Computed values

Calculations on BaCr2(P2O7)2 [P-1, no. 2] (temperature: 600, mass of: Ba, mass: 24.0) with Boltzmann equation in r2SCAN+U, with Ba's mass set to 24 (remark: without scattering by spins) yield an average lattice thermal conductivity at 600 K (BTE, r2SCAN+U) with the atomic mass of one element changed of 3.65 W m-1 K-1, a largest eigenvalue of the κl tensor at 600 K (Peierls–Boltzmann equation, r2SCAN+U, mass of one species rescaled) of 3.92 W m-1 K-1, a κ_lat along the lowest-conductivity axis (T = 600 K, BTE, r²SCAN+U, mass of one atomic species changed) of 3.41 W m-1 K-1, a κL,max/κL,min at 600 K with the mass of one element modified (r²SCAN+U, BTE) of 1.15, an isotopically pure κ_lat at 600 K (orientational average, phonon BTE, r²SCAN+U, mass substitution on one element) of 3.65 W m-1 K-1 and a r²SCAN+U phonon BTE thermal conductivity in the a direction at 600 K with a modified mass for one atomic species of 3.83 W m-1 K-1.